Calculations on Ti$_3$Co$_3$Ge$_2$Si [P3] with AM05 yield a density of states within about 0.4 eV of the Fermi level of 0.743 states/eV per atom.
Calculations on the (111) surface of La3Sn [Pm-3m] (11.7 Å film) with LDA (VWN) (remark: doubtful: it includes the strain energy of another functional's geometry) yield a surface energy of 0.95 J/m2.
With DFT-PBEsol, we obtain for TiSn$_3$S$_4$Te$_3$Se [Cm] a density of 5.186 g/cm³, a mean distance to the nearest neighbour of 2.589 Å, a lattice constant a of 12.87 Å, a lattice constant b of 7.548 Å, a lattice constant c of 7.920 Å and a β of the conventional cell of 124.2 °.
Calculations on a sheet of AgPb4O4Cl [P4/n] (2 layers) with rev-vdW-DF2 yield an electron affinity of 3.20 eV.